{"formula": "monoclinic ZrO2", "sg": "P2_1/c", "case": "substitutional Mn impurity at the Zr site, charge +2, spin 1/2, about C1 symmetry, nucleus: Zr with 7 O at 2.03 to 2.33 Å, 3.94 Å from the atom with the most spin", "xc": "HSE06 hybrid DFT", "remark": "not checked against measurements; the ground state is unsure; may be spin-contaminated", "quadrupole coupling eQVzz/h of ⁹¹Zr [MHz]": -47.4, "field-gradient asymmetry η": 0.24}